Simulation summary

r2SCAN+rVV10 predicts that orthorhombic Ba2MnSe3 in Pnma (T/K = 600) has a phonon thermal conductivity in the a direction inside one 100 nm grain of 0.73 W m-1 K-1, a phonon thermal conductivity in the b direction inside one 100 nm grain of 1.2 W m-1 K-1 and an intragrain lattice thermal conductivity along c for a grain size of 100 nm of 0.65 W m-1 K-1.
HSE06 + SOC gives holes in orthorhombic Hf3PN6 in Cmc21 a 900 K Seebeck coefficient when doped to 1e+18 carriers per cubic centimeter of 10 uV/K, a 900 K Seebeck coefficient when doped to 1e+19 carriers per cubic centimeter of 10 uV/K, a 900 K Seebeck coefficient when doped to 1e+20 carriers per cubic centimeter of 9 uV/K and a 900 K Seebeck coefficient when doped to 1e+21 carriers per cubic centimeter of -1 uV/K.